formula & space group & case & theory & result & measured \\
\hline
TiMn2 & P63/mmc & +2% biaxial strain in the (0001) plane & DFT (PBEsol) & cell length a 4.766 Å; cell parameter along the c axis 7.574 Å; theoretical density 7.034 g/cm3; average nearest-neighbor distance ⟨d_NN⟩ 2.449 Å; d_min(Ti–first shell) 2.711 Å; d_max from Ti to its first coordination shell 2.907 Å & unstrained TiMn2 (hP12, P63/mmc): a = 4.82 Å \\
VCo2NiSi2 & Pmc21 & - & DFT (PBE) & enthalpy of formation -0.46 eV atom⁻¹ & - \\
Co2GeSi & P21 & - & DFT (PBEsol) & atomic volume 11.2 Å^3/atom & - \\
α-CdSO4 & - & - & DFT (PBEsol) & bulk elastic modulus 60 GPa & - \\